DFT results

Task: estimate the HSE06 result for Zn3BeTe4 [P3m1] (+1.8% shear, axes [1-100] and [0001]).
Answer: theoretical energy band gap 2.54 eV

Q: What does MACE-MPA-0 (machine-learned potential) give for VTi4N5 [R-3m] (biaxially strained by +2.25% in the (11-20) plane)?
A: The elastic strain energy is 12.92 meV/atom and the average in-plane stress (tensile positive) is 9.599 GPa.